Computed values

At the r2SCAN on r2SCAN+rVV10 geometries level, the adsorbed product of the step O-H* + HfCl4 → O-HfCl3* + HCl on hydroxylated rutile SnO2(110), with 4.7 terminal OH and 4.7 bridging OH per nm² (coverage 0.78 per nm²) (remark: the product may have lower forms) shows a vacuum level with the adsorbate relative to that of the adsorbate-free surface of 0.82 eV.

At the r²SCAN level, V_O in amorphous In-Ga-Zn-O (In:Ga:Zn = 1:1:4 at. ratio) (S2 (156-atom structural model)) (remark: a learned potential made the glass; not checked against measurements) shows a mean energy over all O sites relative to the most stable form found, charge +2, each only locally relaxed of 1.55 eV and a standard deviation of the energy over all O sites at charge +2, each only locally relaxed of 0.75 eV.